Calculated properties

gaseous Ge(OH)3, name: trihydroxogermanium | binary-encounter-Bethe (BEB) theory on G0W0 levels//ωB97X-D3(BJ) (remark: not checked against measurements) | kiz (Maxwellian, Te = 2 eV): 1.7e-16 m³/s | kiz (Maxwellian, Te = 3 eV): 1.5e-15 m³/s | kiz (Maxwellian, Te = 5 eV): 1e-14 m³/s | kiz (Maxwellian, Te = 10 eV): 5.7e-14 m³/s
bare silicon (001) surface with a 2×1 reconstruction, band of the Ge-H stretch of GeH3 bonded to Si (the higher in wavenumber of 2 such; one mode per cell) at the reacting site after the step GeH4(g) → GeH3* + H* (at the two atoms of one dimer (bare Si and bare Sn)), computational cell 2.4 nm² in area | rev-vdW-DF2 (remark: not checked against measurements; the product may have lower forms) | IR band intensity per simulation cell (electric field along the surface normal): 31 km/mol